First-principles data

At the r2SCAN+rVV10 level, W(CO)6 adsorbed on bare Al(111) (coverage 0.91 per nm², intact) (remark: at best metastable, as a reacted form is lower in r2SCAN+rVV10) shows a work function change on adsorption of -0.11 eV.
At the rev-vdW-DF2 level, C2 on Al/Rh-terminated RhAl(110) with 15.8 preadsorbed Al atoms/nm² (1.01 nm² of surface per periodic cell) (remark: the surface itself rearranges) shows a work function change on adsorption of 0.06 eV and a highest harmonic wavenumber of the adsorbate of 1600 cm-1.
According to rev-vdW-DF2, Al(CH3CH(CH2)CH3)(iPr-amd) adsorbed on Al-terminated NiAl(100) (iPr-amd: N,N'-diisopropylacetamidinate) has a work function change on adsorption (one adsorbate per 1.49 nm²) of -0.68 eV and a highest harmonic wavenumber of the adsorbate of 3054 cm-1.